Simulation summary

| compound | case | method | remark | transition level above valence band (+2/+1) [eV] | pressure coefficient of the transition level's height above the valence band (+2/+1) [meV/GPa] | pressure coefficient of the transition level's depth below the conduction band (+2/+1) [meV/GPa] |
|---|---|---|---|---|---|---|
| baddeleyite-type hafnium oxide | (W_Hf–S_O) defect complex, most stable configuration of each charge state | r2SCAN meta-GGA | its two charges lie on unlike sites or axes; not checked against measurements | 2.19 | 72 | -67 |